Task: estimate the hybrid DFT (HSE06) result for a substitutional Ti impurity at the Sc site (TiSc) in rhombohedral Co3 Ga1 Sc2 (R-3m) (site fraction 1/8).
Answer: electronic density of states near the Fermi level (within about 0.4 eV) 0.517 states/eV per atom

Q: What does DFT (r2SCAN) give for InGaCuO4 (Cm)?
A: The electronic density of states near the Fermi level (within about 0.4 eV) is 0.184 states/eV per atom, the spin polarization around the Fermi energy is -93.91 % and the maximum local spin moment is 0.669 μB.

Q: What does HSEsol give for I substituting for Se in ScSe (P-6m2) (1 in 18)?
A: The electronic density of states near the Fermi level (within about 0.4 eV) is 0.838 states/eV per atom.

Q: What does DFT (r2SCAN) give for a substitutional Ga impurity at the In site (GaIn) in tetragonal Ag1 In1 Zr2 (I4/mmm) (site fraction 1/8)?
A: The electronic density of states near the Fermi level (within about 0.4 eV) is 0.904 states/eV per atom.

Q: What does hybrid DFT (HSE06) give for WMo3Ru12 (P-6m2)?
A: The electronic density of states near the Fermi level (within about 0.4 eV) is 0.830 states/eV per atom.

Task: estimate the optB88-vdW result for the neutral Al vacancy (VAl) (site 3 of 3) in monoclinic Al9 La1 Y2 (C2/m) (supercell of 36 atoms).
Answer: electronic density of states near the Fermi level (within about 0.4 eV) 0.510 states/eV per atom

Q: What does EV93 give for neutral Al on the Nb site (AlNb) (site 1 of 2) in rhombohedral Al4 C6 Nb3 (R-3m) (supercell of 52 atoms)?
A: The electronic density of states near the Fermi level (within about 0.4 eV) is 0.235 states/eV per atom.

Q: What does DFT-PBEsol give for a substitutional Al impurity at the In site (AlIn) (4-fold site) in tetragonal In5 S8 (I-4m2) (site fraction 1/10)?
A: The electronic density of states near the Fermi level (within about 0.4 eV) is 0.639 states/eV per atom.

Q: What does hybrid DFT (HSE06) give for a neutral native In interstitial (In_i) in cubic In2 O1 Sc6 (Fm-3m) (supercell of 36 atoms)?
A: The electronic density of states near the Fermi level (within about 0.4 eV) is 0.792 states/eV per atom.

Q: What does r²SCAN+rVV10 give for tetragonal Pd1 Ti1 (P4/mmm)?
A: The electronic density of states near the Fermi level (within about 0.4 eV) is 1.109 states/eV per atom.

Q: What does DFT (r2SCAN) give for neutral Al on the Pt site (AlPt) in tetragonal Al2 La1 Pd1 Pt1 (P4/nmm) (supercell of 30 atoms)?
A: The electronic density of states near the Fermi level (within about 0.4 eV) is 0.590 states/eV per atom.

Task: estimate the r²SCAN-L result for trigonal Ba1 Ca1 Ga2 Zn2 (P-3m1).
Answer: electronic density of states near the Fermi level (within about 0.4 eV) 0.487 states/eV per atom